First-principles data

Sn5SbTe4 (space group I4/mmm) by r2SCAN+rVV10 -> hyperbolic spectral bandwidth Δ(ħω) 0.00 eV, average interband ε₂ between 800 and 2500 nm 55
La13Gd3O24 (space group P1, No. 1) by r2SCAN -> effective valence band density of states (300 K) 3.9e+20 cm^-3, spacing between the uppermost valence band and the next one of like spin 0.00 eV, separation of the valence-band edges of the two spin channels 0.04 eV
CuMg14AlO16 (space group P4/mmm, No. 123) by r2SCAN -> calculated energy band gap 0.98 eV
La8RhGe5 (space group I-4, No. 82) by r2SCAN -> net magnetic moment μ 0.04 μ_B/atom